Calculated properties

Compound & Symmetry & Functional & Result \\
\hline
WMo3 & Fm-3m & DFT-r2SCAN & plasma frequency 7.37 eV; Fermi-surface rms average of v_F 8.06 ×10⁵ m/s; ρ·λ 7.77 ×10⁻¹⁶ Ω m² \\
LaRuRhSi2 (lanthanum ruthenium rhodium silicide) & I-4m2 & DFT-r2SCAN & plasma frequency 4.24 eV; Fermi-surface rms average of v_F 5.00 ×10⁵ m/s; ρ·λ 15.5 ×10⁻¹⁶ Ω m²; minimum plasma frequency 3.39 eV; highest plasma frequency ω_p in any direction 5.57 eV; resistivity–mean free path product along the best axis 9.32 ×10⁻¹⁶ Ω m² \\
Ta-Cr-Ga compound Ta2Cr3Ga & R-3m & DFT-r2SCAN & plasma frequency 4.31 eV; Fermi-surface rms average of v_F 4.10 ×10⁵ m/s; ρ·λ 11.3 ×10⁻¹⁶ Ω m²; minimum plasma frequency 4.24 eV; highest plasma frequency ω_p in any direction 4.35 eV; resistivity–mean free path product along the best axis 10.8 ×10⁻¹⁶ Ω m² \\
Ni-Ir-Pt compound Ni4IrPt3 & C2/m & DFT-r2SCAN & plasma frequency 5.57 eV; Fermi-surface rms average of v_F 3.98 ×10⁵ m/s; ρ·λ 7.82 ×10⁻¹⁶ Ω m²; minimum plasma frequency 5.36 eV; highest plasma frequency ω_p in any direction 5.69 eV; resistivity–mean free path product along the best axis 7.56 ×10⁻¹⁶ Ω m² \\
La3AsTe2 & Immm & r2SCAN+rVV10 & plasma frequency 4.01 eV; Fermi-surface rms average of v_F 6.36 ×10⁵ m/s; ρ·λ 20.0 ×10⁻¹⁶ Ω m²; minimum plasma frequency 3.43 eV; highest plasma frequency ω_p in any direction 4.49 eV; resistivity–mean free path product along the best axis 16.6 ×10⁻¹⁶ Ω m² \\
La2PSe & Pmmn & r2SCAN+rVV10 & plasma frequency 3.85 eV; Fermi-surface rms average of v_F 6.60 ×10⁵ m/s; ρ·λ 22.7 ×10⁻¹⁶ Ω m²; minimum plasma frequency 3.11 eV; highest plasma frequency ω_p in any direction 4.41 eV; resistivity–mean free path product along the best axis 18.1 ×10⁻¹⁶ Ω m² \\
Sc-Au-In compound Sc5Au2In4 & Pbam & DFT-r2SCAN & plasma frequency 2.73 eV; Fermi-surface rms average of v_F 3.36 ×10⁵ m/s; ρ·λ 26.0 ×10⁻¹⁶ Ω m²; minimum plasma frequency 1.39 eV; highest plasma frequency ω_p in any direction 3.82 eV; resistivity–mean free path product along the best axis 15.6 ×10⁻¹⁶ Ω m² \\
Hf2Cu2Sn & Cmmm & DFT-r2SCAN & plasma frequency 4.16 eV; Fermi-surface rms average of v_F 4.00 ×10⁵ m/s; ρ·λ 12.6 ×10⁻¹⁶ Ω m²; minimum plasma frequency 3.58 eV; highest plasma frequency ω_p in any direction 5.11 eV; resistivity–mean free path product along the best axis 8.45 ×10⁻¹⁶ Ω m² \\
Y5Al2Se2 & Cmce & DFT-r2SCAN & plasma frequency 1.75 eV; Fermi-surface rms average of v_F 2.14 ×10⁵ m/s; ρ·λ 37.3 ×10⁻¹⁶ Ω m²; minimum plasma frequency 1.52 eV; highest plasma frequency ω_p in any direction 1.93 eV; resistivity–mean free path product along the best axis 30.2 ×10⁻¹⁶ Ω m² \\
Ba-Rh-Pt-In compound Ba2RhPtIn6 & Immm & DFT-r2SCAN & plasma frequency 2.52 eV; Fermi-surface rms average of v_F 4.55 ×10⁵ m/s; ρ·λ 36.4 ×10⁻¹⁶ Ω m²; minimum plasma frequency 2.48 eV; highest plasma frequency ω_p in any direction 2.58 eV; resistivity–mean free path product along the best axis 35.6 ×10⁻¹⁶ Ω m² \\
Y-Sc-Sn compound Y5Sc5Sn6 & Amm2 & DFT-r2SCAN & plasma frequency 1.67 eV; Fermi-surface rms average of v_F 2.37 ×10⁵ m/s; ρ·λ 45.3 ×10⁻¹⁶ Ω m²; minimum plasma frequency 1.55 eV; highest plasma frequency ω_p in any direction 1.72 eV; resistivity–mean free path product along the best axis 39.4 ×10⁻¹⁶ Ω m² \\
Li-Cd-Pb compound Li2CdPb & Fm-3m & DFT-r2SCAN & plasma frequency 6.97 eV; Fermi-surface rms average of v_F 11.0 ×10⁵ m/s; ρ·λ 11.3 ×10⁻¹⁶ Ω m² \\
La5Pd2Ge5 (lanthanum palladium germanide) & C2/m & DFT-r2SCAN & plasma frequency 1.92 eV; Fermi-surface rms average of v_F 2.56 ×10⁵ m/s; ρ·λ 37.6 ×10⁻¹⁶ Ω m²; minimum plasma frequency 1.67 eV; highest plasma frequency ω_p in any direction 2.08 eV; resistivity–mean free path product along the best axis 33.2 ×10⁻¹⁶ Ω m² \\
Ru-Pd-Pt compound RuPdPt6 & P4/mmm & DFT-r2SCAN & plasma frequency 4.62 eV; Fermi-surface rms average of v_F 2.95 ×10⁵ m/s; ρ·λ 7.55 ×10⁻¹⁶ Ω m²; minimum plasma frequency 4.45 eV; highest plasma frequency ω_p in any direction 4.71 eV; resistivity–mean free path product along the best axis 7.28 ×10⁻¹⁶ Ω m² \\
InTaS2 (indium tantalum sulfide) & P-6m2 & DFT-r2SCAN & plasma frequency 3.69 eV; Fermi-surface rms average of v_F 5.67 ×10⁵ m/s; ρ·λ 21.9 ×10⁻¹⁶ Ω m²; minimum plasma frequency 2.86 eV; highest plasma frequency ω_p in any direction 4.04 eV; resistivity–mean free path product along the best axis 18.1 ×10⁻¹⁶ Ω m² \\
Pd-Pt-Cu compound Pd2Pt3Cu4 & C2/m & DFT-r2SCAN & plasma frequency 4.05 eV; Fermi-surface rms average of v_F 3.49 ×10⁵ m/s; ρ·λ 12.8 ×10⁻¹⁶ Ω m²; minimum plasma frequency 3.52 eV; highest plasma frequency ω_p in any direction 4.54 eV; resistivity–mean free path product along the best axis 11.4 ×10⁻¹⁶ Ω m² \\